compound  space group  functional  remark  result  observed
BN(0001) [P63/mmc]/CdSe(0001)B [P63mc], lattice match 2  -  r2SCAN+rVV10  -  work of separation 0.367 J/m²; shortest distance across 2.50 Å; interface dipole -0.750 eV  -
TaTe4(110) [P4/mcc]/NaCl(110) [Fm-3m], lattice match 2  -  r2SCAN+rVV10  -  shortest distance across 3.36 Å; interface dipole -0.0955 eV  -
SrMoO4(112) [I41/a]/ZnAs(100) [Pbca]  -  r2SCAN+rVV10  -  work of separation 0.511 J/m²; shortest distance across 2.09 Å; interface dipole -1.12 eV  -
Mg impurity in Cu  -  r2SCAN  -  slope of the stacking-fault energy -2.52 mJ/m² per at.%; stacking-fault energy of the pure metal 51.1 mJ/m²; volume added per dissolved atom 5.38 Å³  -
C2Ta2Zr  Immm, No. 71  r2SCAN  -  net magnetic moment 0.0 μB/atom  -
junction between In0.25Ga0.75As0.0625Sb0.9375 and Ga0.625Al0.375Sb grown on GaSb(001)  -  HSE06 + SOC  -  electron barrier from the first layer into the second 0.498 eV; hole barrier from the first layer into the second 0.214 eV; theoretical first layer's gap 0.345 eV; theoretical second layer's gap 1.06 eV  -
Fm-3m SrF2(110) on R-3m LaSb5O12(10-14)  -  r2SCAN+rVV10  -  work of separation 0.845 J/m²; shortest distance across 2.02 Å; interface dipole -1.69 eV  -
I impurity in Cu at T = 800 K  -  r2SCAN  -  free energy of segregation to grain boundaries -1.23 eV; segregation energy at the deepest site -1.49 eV; volume added per dissolved atom 16.4 Å³  -
MgOZr3  Pm-3m, No. 221  r2SCAN  the crystal is unstable  energy given off on taking up solid Mg 0.19 eV per Mg atom  -
GeTa2  I4/mcm, No. 140  r2SCAN  -  shear modulus 97 GPa; Young's modulus 254 GPa  -
FeNi3Si8  Pm-3m, No. 221  r2SCAN  -  bulk modulus 183 GPa  -
PaTe  Pm-3m, No. 221  r2SCAN+rVV10  the magnetic order is undecided  largest atomic moment 1.26 μB; magnetisation 0.34 T; size of the spin polarisation at Fermi level 8 %; lead of parallel spins over the best other order 2 meV per magnetic atom  -
ZnO/Mg0.375Zn0.625O on Al0.5Ga0.5N(10−10)  -  HSE06 + SOC  this method failed a lab check: barrier for holes  hole barrier from the first layer into the second 0.400 eV  -
Re20Zn3Al7  Cmmm  r2SCAN  -  formation energy -0.2 eV/atom  -
1L-MoO3/1L-TeO2  -  r2SCAN+rVV10 with HSE06 band edges  unreliable, as it has next to no gap; this method failed a lab check: barrier for holes  hole barrier from the lower sheet into the upper 1.95 eV  -
Co(0001) [P63/mmc]/Lu(10-10) [P63/mmc]  -  r2SCAN+rVV10  -  work of separation 3.59 J/m²; shortest distance across 2.53 Å; contact potential 1.43 eV  -
Au(111) [Fm-3m] on top of TiO2(110) [P42/mnm]  -  r2SCAN+rVV10 with HSE06 band edges  this method failed a lab check: a barrier's change between two metals on one substrate  electron barrier 0.576 eV; hole barrier 2.80 eV  Au on TiO2: Schottky barrier for electrons = 1.1 eV (approximate)
Si(111) [Fd-3m]/CaMg2N2(0001) [P-3m1]  -  r2SCAN+rVV10  -  shortest distance across 1.75 Å  -
ZnF2(110) [P42/mnm]/CdS(10-10) [P63mc]  -  r2SCAN+rVV10  -  work of separation 0.871 J/m²; shortest distance across 2.25 Å; interface dipole 0.982 eV  -
TaIr3(100) [Pm-3m]/MgO(100) [Fm-3m]  -  r2SCAN+rVV10  -  shortest distance across 2.27 Å; interface dipole 2.68 eV  -
Zn2GaTi2N5  Cc  r2SCAN  -  bulk modulus 176 GPa  -
Ti(10-10) [P63/mmc]/BaCl2(101) [Pnma]  -  r2SCAN+rVV10  -  shortest distance across 2.51 Å; interface dipole 0.258 eV  -
LiF(100) [Fm-3m]/MgAl2C2(0001) [P-3m1]  -  r2SCAN+rVV10 with HSE06 band edges  -  valence offset (film less substrate) -6.70 eV; conduction offset (film less substrate) 2.62 eV  -
BrClIn2  Amm2, No. 38  derived from HSE06 and from an estimate of the branch point (r2SCAN+rVV10)  -  shifted height of the branch point above the valence-band top 0.1 eV  -